We ran DFT (r2SCAN) on an O atom (bonded to 3 In and 1 Zn; to 2 In and 2 Zn without the defect; 2.27 Å from the defect) at an O vacancy (charge 0; the missing O was bonded to 2 In and 2 Zn; nearest metals In at 1.4 Å, Zn at 1.8 Å, In at 2.4 Å, Zn at 2.8 Å and In at 3.8 Å) in InGaZnO4 in the amorphous phase (remark: not checked against measurements; a learned potential made the glass; with the core hole its sign may differ) and found that its O 1s binding energy shift without final-state effects, relative to the O average in the defect-free film is -0.34 eV and its O 1s binding energy shift in the initial-state approximation, relative to the same atom without the defect is 0.05 eV.
When a Ge_Si-B_Si pair in α-quartz silicon(IV) oxide (charge +1, spin 1, about C1 symmetry, nucleus: O with 1 B at 1.41 Å and 1 Si at 1.66 Å, 2.2 Å from the atom with the most spin) is calculated with hybrid DFT (HSE06) (remark: HSE06, which gave the structure, may spread the hole too far), the ¹⁷O A_iso is -27.1 MHz, the ¹⁷O dipolar hyperfine coupling T (A∥ = a_iso + 2T) is -26.2 MHz, the oxygen-17 quadrupole coupling constant (QCC) is 6.16 MHz, the EFG asymmetry (Vxx − Vyy)/Vzz is 0.69, the net unpaired spin inside the atomic Voronoi polyhedron is 0.336 electrons and the Ns↑ − Ns↓ in the atom's PAW sphere is 0.009 electrons.
When Mo self-diffusion along the Σ19 (116)[1-10] symmetric tilt grain boundary in bcc Mo is calculated with DFT (PBEsol) (remark: the same calculation in r2SCAN missed its lab check), the activation enthalpy of diffusion in the [1-10] direction, including any defect formation enthalpy is 1.08 eV.
We ran r2SCAN+rVV10 on tBuNH2 adsorbed on bare Ru(0001) (not dissociated, surface concentration 0.99E14 cm-2) and found that its surface distortion energy is 0.06 eV, its ΔE_def of the adsorbate is 0.08 eV, its adsorbate-slab interaction energy, excluding deformation energies is -1.78 eV and its nonlocal dispersion contribution to the adsorption energy is -0.52 eV.
When the hydroxylated (-111) surface of monoclinic HfO2 (2.3 μ1-OH and 2.3 bridging OH per nm²) with 6.1 HF per nm² adsorbed (in-plane supercell area: 1.31 nm2) is calculated with r2SCAN+rVV10 (remark: a rebuilt layer, which a real surface needn't reach), the avg. Bader partial charge prior to modification, surface Hf binding 1 added F is 2.72 e, the mean Bader charge of surface Hf bonded to 1 added F, after modification is 2.74 e, the pre-modification average Hf–O back-bond distance (bonds that remain unbroken) at surface Hf sites that bind 1 added F is 2.149 Å and the mean bond distance from surface Hf carrying 1 added F to its back-bonded O neighbours, intact bonds, after modification is 2.134 Å.